{"formula": "In6PSb5(100) surface", "sg": "#12", "case": "12.9-Å-thick slab", "xc": "r2SCAN", "mean distance to the nearest neighbour [Å]": 2.846, "distance between the film's outermost nuclei [Å]": 12.04, "shortest distance between two atoms [Å]": 2.595}
{"formula": "Co5Pd(10-10) surface", "sg": "#164", "case": "8.8-Å-thick slab", "xc": "HSE06", "remark": "doubtful: the cells may be in different spin or electronic states, so their differences needn't come from the stated change", "net magnetic moment [μB/atom]": 1.71}
{"formula": "Mg5Rh4Ga2(001) surface", "sg": "#2", "case": "14.9-Å-thick slab", "xc": "PET-OMat-S (machine-learned potential)", "surface energy [J/m2]": 1.46}
{"formula": "NiAuZn3", "sg": "P21/m", "case": "(010) surface, 7.3 Å film", "xc": "HISS+SOC", "calculated band gap [eV]": 0.00}
{"formula": "TaAl2", "sg": "Pnma", "case": "Zr substituting for Ta, 1 in 8", "xc": "HSE06", "substitution energy [eV]": -0.61}
{"formula": "BaAgAsTe3(110) surface", "sg": "#11", "case": "11.6-Å-thick slab", "xc": "PET-OMAD-S (machine-learned potential)", "surface energy [J/m2]": 0.33}
{"formula": "BaScAs", "sg": "#129", "xc": "optB88-vdW", "density of states within about 0.4 eV of the Fermi level [states/eV per atom]": 1.025}
{"formula": "Ti6CO2", "sg": "Pnnm", "xc": "PBEsol+DMFT", "largest lasting moment of a d shell in the paramagnet [μB]": 0.141, "largest instantaneous moment of a d shell [μB]": 1.591, "mass enhancement of the quasiparticles": 1.199}
{"formula": "CaPtPdGa2(100) surface", "sg": "#129", "case": "8.2-Å-thick slab", "xc": "r2SCAN", "surface energy [J/m2]": 1.12}
{"formula": "HfCoGe", "sg": "#62", "xc": "MS1", "remark": "doubtful: it includes the strain energy of another functional's geometry", "formation energy [eV/atom]": -0.71}
{"formula": "CaY2Te3", "case": "(010) slab, around 9 angstroms thick, outermost calcium swapped out for lead", "xc": "PBEsol", "work function [eV]": 3.17}
{"formula": "ordered Mo0.5W1.5S3", "sg": "#6", "xc": "SevenNet-l3i5 (machine-learned potential)", "formation energy [eV/atom]": -0.58}
{"formula": "antimony trisulfide (Sb2S3)", "sg": "#2", "case": "Pb-on-Sb substitution (site 3 of 4), 1 of 16 replaced", "xc": "r2SCAN+rVV10", "remark": "doubtful: it includes the strain energy of another functional's geometry", "substitution energy [eV]": 1.02}
{"formula": "Cs4IrO4(010) surface", "sg": "#12", "case": "10.0-Å-thick slab", "xc": "HSE06", "remark": "doubtful", "electron affinity [eV]": 2.05}
{"formula": "Sr2NiPt5Ga8", "sg": "#139", "case": "close dopant pair", "xc": "r2SCAN+rVV10", "remark": "doubtful", "density of states within about 0.4 eV of the Fermi level [states/eV per atom]": 0.413}
{"formula": "ordered Hf0.5Zr0.5N", "sg": "#187", "xc": "PET-OMat-S (machine-learned potential)", "elastic constant C44 [GPa]": 113.7, "Poisson's ratio (Hill average)": 0.253}
{"formula": "Sr2Pd3CuZn4", "sg": "#115", "case": "Al-on-Zn substitution (site 1 of 3), 12.5% Al doping", "xc": "r2SCAN", "remark": "doubtful", "lattice constant c [Å]": 10.37}
{"formula": "TiPdSi(010) surface", "sg": "#62", "case": "5.6-Å-thick slab", "xc": "PBEsol", "work function [eV]": 4.54}
{"formula": "YbCdSn(10-10) surface", "sg": "#189", "case": "6.5-Å-thick slab", "xc": "PBEsol", "density of states within about 0.2 eV of the Fermi level [states/eV per atom]": 2.436}
{"formula": "ScNi2P2", "sg": "I4/mmm", "case": "(100) surface, 7.4 Å film", "xc": "r2SCAN", "calculated band gap [eV]": 0.00}
{"formula": "Ag2Al", "sg": "C2/c", "case": "(110) surface, 8.2 Å film", "xc": "TM", "remark": "doubtful: a label or description may not fit the structure that was computed", "work function [eV]": 4.26}
{"formula": "HfTaNbC3", "sg": "#156", "case": "B-on-C substitution (site 5 of 6), 1 of 24 replaced", "xc": "r2SCAN", "lattice constant a [Å]": 3.170, "lattice constant c [Å]": 16.01, "change in volume per atom [%]": 0.438}
{"formula": "TaNb7", "sg": "I4/mmm", "case": "(100) surface, 4.6 Å film", "xc": "r2SCAN", "work function [eV]": 4.47}
{"formula": "Be3ZnTe4", "sg": "#215", "case": "Ga-on-Be substitution, 1 of 12 replaced", "xc": "DD-r2SCANH", "remark": "doubtful", "net spin moment of the cell [μB]": 0.500, "largest spin moment on one atom [μB]": 0.126}
{"formula": "Ag2Cu3NiSn2", "sg": "#25", "case": "neutral Cu-on-Sn antisite (site 1 of 2), 32-atom cell, μi = μi(pure element)", "xc": "HSE06", "remark": "doubtful: it includes the strain energy of another functional's geometry", "formation energy [eV]": 0.60}
{"formula": "TiNb3CN3(11-20) surface", "sg": "#160", "case": "7.7-Å-thick slab", "xc": "HSE03", "remark": "doubtful: it includes the strain energy of another functional's geometry", "surface energy [J/m2]": 2.61}
{"formula": "TaMo", "sg": "#139", "case": "Zr-on-Ta substitution (8-fold site), 1 of 16 replaced", "xc": "HSE06", "density of states within about 0.4 eV of the Fermi level [states/eV per atom]": 0.563}
{"formula": "ordered CoAl0.5Ga0.5", "sg": "#225", "xc": "PBEsol", "density of states within about 0.4 eV of the Fermi level [states/eV per atom]": 0.554}
{"formula": "niobium dioxide (NbO2)", "sg": "#2", "case": "(100) slab, 8.3-Å-thick slab", "xc": "optB88-vdW", "work function [eV]": 4.33}
{"formula": "Sr2SeBr2", "case": "Te substituting for Br in a sheet, 1 in 14", "xc": "HSE06", "substitution energy [eV]": 3.07}
{"formula": "ZrOsAs(10-10) surface", "sg": "#189", "case": "5.7-Å-thick slab", "xc": "PET-OMAD-S (machine-learned potential)", "surface energy [J/m2]": 2.13}
{"formula": "Mn3Sb2", "sg": "#166", "xc": "r2SCAN", "remark": "doubtful", "shear modulus (Hill average) [GPa]": 28.95, "Young's modulus (Hill average) [GPa]": 72.05, "elastic constant C11 [GPa]": 76.90, "elastic constant C12 [GPa]": 31.34, "elastic constant C13 [GPa]": 29.88, "elastic constant C33 [GPa]": 87.59}